| compound | system | functional | remark | NQCC C_Q for ²H [MHz] | electric-field-gradient (EFG) asymmetry η |
|---|---|---|---|---|---|
| amorphous Ga-Zn-O with Ga:Zn = 5:1 | H atom (neighbours Ga at 1.74 Å (which has 4 O), Ga at 1.74 Å (4 O); nearest O at 2.39 and 2.39 Å) at an O vacancy holding two H (charge 0; as two H on metals; the missing O was bonded to 3 Ga; nearest metals Ga at 1.7 Å, Ga at 1.9 Å, Ga at 2.1 Å, Zn at 2.9 Å and Ga at 3.0 Å) | HSE06 on r2SCAN geometries | such values missed their lab check, which had only other elements; a learned potential made the glass | 0.078 | 0.07 |
| amorphous In-Zn-O with In:Zn = 1:5 | H atom (neighbours Zn at 1.67 Å (which has 3 O), Zn at 1.70 Å (4 O); nearest O at 2.59 and 2.60 Å) at an O vacancy holding one H (charge -1; as H on metal; the missing O was bonded to 4 Zn; nearest metals Zn at 1.7 Å, Zn at 1.8 Å, Zn at 1.9 Å, Zn at 2.1 Å and Zn at 3.2 Å) | HSE06 on r2SCAN geometries | such values missed their lab check, which had only other elements; a learned potential made the glass; it may ionize in a larger cell; metals trap two of the electrons, and in HSE06 such forms are almost never as stable as charge +1 | 0.085 | 0.05 |
| amorphous phase of In-Ga-Zn-O with 1:2:1 cation stoichiometry | H atom (neighbours In at 1.76 Å (which has 5 O), Ga at 2.06 Å (4 O); nearest O at 2.41 and 2.58 Å) at an O vacancy with two H 2.2 and 4.7 Å away (charge +2; as one H on metal and a hydroxyl; the missing O was bonded to 2 In, 1 Ga and 1 Zn; the metals nearest to the vacant site are Zn at 2.0 Å, Ga at 2.1 Å, In at 2.5 Å, In at 2.9 Å and Ga at 3.2 Å) | r2SCAN | such values missed their lab check, which had only other elements; a learned potential made the glass | 0.048 | 0.39 |
| amorphous In-Zn oxide (In:Zn = 2:1) | H atom (of a hydroxyl; nearest O at 0.979 and 1.90 Å; its O has Zn at 1.96 Å (which has 4 O), In at 2.18 Å (6 O)) at interstitial H (charge +1; as a hydroxyl; nearest metals Zn at 2.4 Å, Zn at 2.5 Å, In at 2.6 Å, Zn at 2.6 Å and Zn at 3.0 Å) | LAK on r2SCAN geometries | such values missed their lab check, which had only other elements; a learned potential made the glass | 0.251 | 0.04 |
| amorphous In-Ga oxide (In:Ga = 2:1) | H atom (of a hydroxyl; nearest O at 0.985 and 1.74 Å; its O has In at 2.17 Å (which has 6 O), In at 2.29 Å (5 O), In at 2.38 Å (6 O)) at interstitial H (charge -1; as a hydroxyl; nearest metals In at 2.4 Å, Ga at 2.4 Å, In at 2.6 Å, In at 2.6 Å and In at 3.1 Å) | HSE06 on r2SCAN geometries | such values missed their lab check, which had only other elements; a learned potential made the glass; metals trap two of the electrons, and in HSE06 such forms are almost never as stable as charge +1; includes a lasting rearrangement of the glass | 0.232 | 0.07 |
| amorphous phase of In-Ga-Zn-O with 1:3:2 cation stoichiometry | H atom (neighbours In at 1.88 Å (which has 5 O), In at 1.95 Å (4 O); nearest O at 2.84 and 2.85 Å) at an O vacancy holding one H (charge +1; as H on metal; the missing O was bonded to 2 In and 1 Ga; nearest metals In at 1.9 Å, In at 2.1 Å, Ga at 2.8 Å, Zn at 3.3 Å and Ga at 3.4 Å) | LAK on r2SCAN geometries | such values missed their lab check, which had only other elements; a learned potential made the glass | 0.067 | 0.15 |
| amorphous phase of In-Ga-Zn-O with 1:4:1 cation stoichiometry | H atom (neighbours Ga at 1.52 Å (which has 3 O), In at 2.10 Å (4 O); nearest O at 2.52 and 2.52 Å) at an O vacancy holding one H (charge -1; as H on metal; the missing O was bonded to 1 In and 2 Ga; nearest metals In at 1.7 Å, Ga at 1.9 Å, Ga at 1.9 Å, Ga at 3.2 Å and Ga at 3.6 Å) | LAK on r2SCAN geometries | such values missed their lab check, which had only other elements; a learned potential made the glass; metals trap two of the electrons, and in HSE06 such forms are almost never as stable as charge +1 | 0.102 | 0.13 |
| amorphous phase of In-Ga-Zn-O with 4:1:1 cation stoichiometry | H atom (neighbours Ga at 1.64 Å (which has 3 O), In at 1.98 Å (5 O); nearest O at 2.52 and 2.55 Å) at interstitial H (charge -1; as H on metal; nearest metals Ga at 1.6 Å, In at 2.0 Å, In at 3.1 Å, In at 3.3 Å and In at 3.4 Å) | LAK on r2SCAN geometries | such values missed their lab check, which had only other elements; a learned potential made the glass; usually not the lowest form at this charge; includes a lasting rearrangement of the glass | 0.080 | 0.12 |
| amorphous phase of In-Ga-Zn-O with 3:2:1 cation stoichiometry | H atom (neighbours Ga at 1.63 Å (which has 3 O), In at 2.02 Å (5 O); nearest O at 2.68 and 2.79 Å) at an O vacancy holding one H (charge +1; as H on metal; the missing O was bonded to 1 In, 2 Ga and 1 Zn; nearest metals Ga at 1.9 Å, In at 2.4 Å, Zn at 2.5 Å, Ga at 2.6 Å and Ga at 3.5 Å) | LAK on r2SCAN geometries | such values missed their lab check, which had only other elements; a learned potential made the glass | 0.082 | 0.12 |
| amorphous In-Zn-O with In:Zn = 1:2 | H atom (neighbours Zn at 1.61 Å (which has 3 O), Zn at 1.87 Å (4 O); nearest O at 2.53 and 2.53 Å) at an O vacancy with one H 2.4 Å away (charge -1; as H on metal; the missing O was bonded to 2 In and 2 Zn; the metals nearest to the vacant site are In at 1.8 Å, Zn at 2.2 Å, In at 2.4 Å, Zn at 2.4 Å and Zn at 3.5 Å) | r2SCAN | such values missed their lab check, which had only other elements; a learned potential made the glass; it may ionize in a larger cell; metals trap two of the electrons, and in HSE06 such forms are almost never as stable as charge +1 | 0.061 | 0.25 |
| amorphous phase of In-Ga-Zn-O with 2:1:2 cation stoichiometry | H atom (of a hydroxyl; nearest O at 1.000 and 1.70 Å; its O has Ga at 1.82 Å (which has 4 O), Zn at 1.99 Å (4 O)) at interstitial H (charge -1; as a hydroxyl; nearest metals Ga at 2.3 Å, Zn at 2.4 Å, In at 2.9 Å, Zn at 3.1 Å and In at 3.3 Å) | HSE06 on r2SCAN geometries | such values missed their lab check, which had only other elements; a learned potential made the glass; the structure isn't a minimum in HSE06; metals trap two of the electrons, and in HSE06 such forms are almost never as stable as charge +1; includes a lasting rearrangement of the glass | 0.194 | 0.17 |
| amorphous Ga-Zn oxide (Ga:Zn = 1:2) | H atom (of a hydroxyl; nearest O at 0.968 and 2.51 Å; its O has Zn at 2.05 Å (which has 4 O), Ga at 2.19 Å (5 O), Zn at 2.19 Å (5 O)) at interstitial H (charge -1; as a hydroxyl; nearest metals Zn at 2.5 Å, Zn at 2.6 Å, Ga at 2.7 Å, Zn at 2.7 Å and Ga at 2.7 Å) | r2SCAN | such values missed their lab check, which had only other elements; a learned potential made the glass; metals trap two of the electrons, and in HSE06 such forms are almost never as stable as charge +1; includes a lasting rearrangement of the glass | 0.297 | 0.04 |
| amorphous In-Zn-O with In:Zn = 5:1 | H atom (neighbours In at 1.82 Å (which has 5 O); nearest O at 2.61 and 2.76 Å) at an O vacancy holding one H (charge -1; as H on metal; the missing O was bonded to 3 In; nearest metals In at 1.7 Å, In at 1.9 Å, In at 2.3 Å, Zn at 3.0 Å and In at 3.8 Å) | LAK on r2SCAN geometries | such values missed their lab check, which had only other elements; a learned potential made the glass; it may ionize in a larger cell; metals trap two of the electrons, and in HSE06 such forms are almost never as stable as charge +1 | 0.044 | 0.04 |
| amorphous Ga-Zn-O with Ga:Zn = 1:1 | H atom (of a hydroxyl; nearest O at 1.013 and 1.57 Å; its O has Ga at 1.83 Å (which has 4 O), Ga at 1.92 Å (5 O)) at interstitial H (charge +1; as a hydroxyl; nearest metals Zn at 2.5 Å, Ga at 2.5 Å, Ga at 2.5 Å, Ga at 2.6 Å and Zn at 2.8 Å) | HSE06 on r2SCAN geometries | such values missed their lab check, which had only other elements; a learned potential made the glass; includes a lasting rearrangement of the glass | 0.161 | 0.16 |
| amorphous Ga-Zn-O with Ga:Zn = 2:1 | H atom (neighbours Zn at 1.72 Å (which has 3 O), Zn at 1.73 Å (3 O); nearest O at 2.65 and 2.85 Å) at interstitial H (charge -1; as H on metal; nearest metals Zn at 1.7 Å, Zn at 1.7 Å, Ga at 2.5 Å, Ga at 3.1 Å and Ga at 3.3 Å) | r2SCAN | such values missed their lab check, which had only other elements; a learned potential made the glass; usually not the lowest form at this charge; includes a lasting rearrangement of the glass | 0.050 | 0.59 |
| amorphous In-Ga-O with In:Ga = 1:5 | H atom (neighbours Ga at 1.53 Å (which has 3 O); nearest O at 2.33 and 2.76 Å) at interstitial H (charge -1; as H on metal; nearest metals Ga at 1.5 Å, Ga at 2.7 Å, Ga at 2.9 Å, In at 3.2 Å and Ga at 3.3 Å) | LAK on r2SCAN geometries | such values missed their lab check, which had only other elements; a learned potential made the glass; usually not the lowest form at this charge; includes a lasting rearrangement of the glass | 0.082 | 0.06 |